DFT results

amorphous In-Ga-Zn oxide (In:Ga:Zn = 10:1:1), In atom (bonded to 5 O; 3.68 Å from the defect) at interstitial H (charge -1; as H on metal; nearest metals In at 1.8 Å, In at 2.0 Å, Ga at 3.2 Å, In at 3.3 Å and Zn at 3.5 Å)
functional: LAK on r2SCAN geometries
remark: such values missed their lab check, which had only other elements; a learned potential made the glass; usually not the lowest form at this charge
quadrupole coupling C_Q of ¹¹⁵In: -161 MHz

antipolar orthorhombic (Pbca) ZrO2, clamped to the polar phase's (111) plane at -3% biaxial strain, in its own lowest orientation
functional: HSE06 on r2SCAN+rVV10 geometries
remark: not checked against measurements
highest filled level relative to the polar Pca21 film's (aligned at the anions): -0.10 eV
lowest empty level relative to the polar Pca21 film's (aligned at the anions): -0.16 eV

Si0.5Ge0.5(100)-(2×1) surface, each dimer atom capped by one H, etch step (*Ge)2(*SiH)GeH + CF3(g) → (*Ge)2(*SiH)Ge• + CHF3(g) (CF3• taking H), 1.22 nm² cell
functional: rev-vdW-DF2//r2SCAN+rVV10
remark: r2SCAN+rVV10 missed its lab check on barriers; no saddle was found; one random arrangement of the alloy; semilocal DFT tends to lower or remove radicals' barriers; the barrier from the intact adsorbed state is unknown
overall barrier (largest rise from any state to a later one, desorption included): 0.15 eV

adsorbate-free Cu(100) surface, ordered monolayer of the phosphonic acid C8H19O3P (R-PO(OH)2 → RPO3* + H2, R = octyl), 5.26 molecules per nm², 2 per cell
functional: r2SCAN+rVV10 on rev-vdW-DF2 geometries
remark: not checked against measurements
reaction energy per molecule (from the uncoated surface and the gas, negative if favourable): -1.36 eV
work function of the uncoated surface: 4.66 eV

oxygen interstitial (O_i) in amorphous In-Ga oxide with In:Ga = 1:5, at a site where it rests at charge 0 as a peroxide ion, with O bonded to Ga at 1.97 Å, Ga at 2.01 Å, and O bonded to Ga at 1.95 Å, In at 2.23 Å
functional: DD-PBE0
remark: a learned potential made the glass; not checked against measurements, and a related check on crystals missed; one site in one model
transition level below conduction band (0/-2): 1.57 eV
transition level above valence band (0/-2): 2.82 eV

COOH(ads) → CO(ads) + OH(ads) on hexagonal MoSi2(10-11) (Si termination)
functional: rev-vdW-DF2
remark: this method missed its lab check; the surface itself rearranges
activation barrier from the adsorbed reactant: 0.90 eV

an extra Mo atom in amorphous silicon oxycarbide with 9% C and no H, charge +3, Fermi level at mid-gap, mean over cells' lowest sites
functional: DD-PBE0 on r2SCAN geometries
remark: not checked against measurements; the glass is a bond-switching model
solution energy (against a free Mo atom): 1.91 eV

amorphous multicomponent oxide with In, Ga and Zn cations in a mole ratio of 3:1:2, O atom (bonded to 2 In and 1 Ga; 2.96 Å from the defect) at an O vacancy holding two H (charge +2; as one H on metal and a hydroxyl; the missing O was bonded to 4 In; nearest metals In at 2.0 Å, In at 2.2 Å, In at 2.3 Å, In at 2.5 Å and Ga at 3.5 Å)
functional: r2SCAN meta-GGA
remark: not checked against measurements; a learned potential made the glass; includes a lasting rearrangement of the glass; without the cell's charged background, about 0.2 eV higher per unit of positive charge; with the core hole its sign may differ
initial-state O 1s binding-energy shift (relative to its element's mean in the defect-free film): 0.20 eV
initial-state O 1s binding-energy shift (relative to the same atom without the defect): 0.12 eV

Zr2CS MAX phase, r2SCAN structure
functional: LAK
mean Fermi velocity: 6.44 ×10⁵ m/s

monoclinic (P21/c) ZrO2 with La on 12.5% of the cation sites and compensating vacancies on 3.12% of the O sites, clamped to the polar phase's (111) plane at +2% biaxial strain, in its own lowest orientation, one quasi-random Zr28La4O62 cell
functional: DFT (PBEsol)
remark: not checked against measurements
shortest edge of the pseudocubic cell: 5.067 Å
middle edge of the pseudocubic cell: 5.185 Å
longest edge of the pseudocubic cell: 5.374 Å

am-InGaZnO4, O atom (bonded to 2 In, 1 Ga and 1 Zn; 3.20 Å from the defect) at an O vacancy holding one H (charge -1; as H on metal; the missing O was bonded to 2 In and 1 Zn; nearest metals In at 1.9 Å, Zn at 2.2 Å, In at 2.2 Å, Ga at 3.3 Å and Ga at 3.6 Å)
functional: r2SCAN meta-GGA
remark: not checked against measurements; a learned potential made the glass; it may ionize in a larger cell; metals trap two of the electrons, and in HSE06 such forms are almost never as stable as charge +1; includes a lasting rearrangement of the glass; without the cell's charged background, about 0.2 eV higher per unit of positive charge; with the core hole its sign may differ
initial-state O 1s binding-energy shift (relative to its element's mean in the defect-free film): -0.37 eV
initial-state O 1s binding-energy shift (relative to the same atom without the defect): -0.30 eV

PH3 on hydroxylated w-ZnO(0001) with 5.6 bridge-bonded OH per nm², coverage 0.92 per nm², intact
functional: RPBE-D3//r2SCAN+rVV10
remark: not checked against measurements; the slab has an unscreened polarization field; a bond of the surface opens
adsorption energy (negative if bound): -0.52 eV

surface reaction CHCHO_ads → HCO_ads + CH_ads over Co(0001)
functional: RPBE//rev-vdW-DF2
activation barrier from the adsorbed reactant: 0.73 eV

gaseous C2HCl3⁻, doublet, anion of: trichloroethylene
functional: ωB97X-D3(BJ)
zero-point energy: 0.604 eV
lowest harmonic wavenumber: 58 cm-1
highest harmonic wavenumber: 3263 cm-1

amorphous HfO2 film between (111)-oriented platinum electrodes, O atom (bonded to 2 Hf at 2.06 to 2.07 Å and 1 Pt at 2.21 Å; 2.3 Å into the amorphous HfO2 from the electrode's outer plane) in a stack
functional: LAK ΔSCF on r2SCAN geometries
remark: atoms' shifts narrowly missed their lab check; one small model of the interface; the stack has a lower, rebuilt form; the shift's zero is unsure by a few tenths of an eV
core-level O 1s binding-energy shift (relative to the mean line 3 to 5.5 Å from the metal in the amorphous HfO2): -0.53 eV

vacancy-compensated Gd-doped Pca2₁ ZrO2, Gd on 6.25% of cation sites and vacancies on 1.56% of O sites, (001) film at -2% biaxial strain, one quasi-random Zr30Gd2O63 cell, uniform polarization reversal with oxygen crossing the cation planes, through Pbcm
functional: r2SCAN+rVV10
mean travel of the anions relative to the cations: 0.744 Å
effective charge of an anion over its travel: -1.95 e